DFT results

Calculations on AuAgNa2Te2 [Pmmn] with r²SCAN+SOC (remark: doubtful: it includes the strain energy of another functional's geometry) yield an energy relative to the P-6m2 order of 3.080 meV/atom. With HSE06, we obtain for VTaNa2S4 [P-62m] an energy relative to the P-6m2 order of -6.728 meV/atom.